Calculated properties

Compound & Symmetry & System & Theory & Remark & Result & expt. \\
\hline
(010)-oriented FeNiB2 surface & Pmn2_1, no. 31 & 15.3 Å thick film & GGA-PBEsol & doubtful & work function 4.5 eV & - \\
(110)-oriented CoRuAl2 surface & P4/mmm, no. 123 & 6.2 Å thick film & GGA-PBEsol & - & specific surface energy 2.5 J/m² & - \\
Hg2SeS & P-4m2, no. 115 & - & RPBE+D3 & - & excess enthalpy over a mechanical mixture of F-43m HgS and F-43m HgSe 4.431 meV atom⁻¹ & - \\
(10-10)-oriented AuCdSn2 surface & P-3m1, no. 164 & 7.8 Å thick film & GGA-PBEsol & - & work function 4.3 eV & - \\
(010)-oriented anticotunnite Na2S surface & - & 4.3 Å thick film & GGA-PBEsol & doubtful: it includes the strain energy of another functional's geometry & specific surface energy 0.3 J/m² & - \\
(010)-oriented TiTaSi2 surface & P-6m2, no. 187 & 5.8 Å thick film & r²SCAN & doubtful: it includes the strain energy of another functional's geometry & specific surface energy 1.9 J/m² & - \\
YGa3Sc6N10 & Pm, no. 6 & - & AM05 & doubtful: it includes the strain energy of another functional's geometry & enthalpy of formation -1.5 eV per atom & - \\
(0001)-oriented A-type Lu2O3 surface & P-3m1, no. 164 & 11.5 Å thick film & PBE+D3(BJ) & - & electron affinity χ 2.8 eV & Lu2O3 (Ia-3): electron affinity 2 eV \\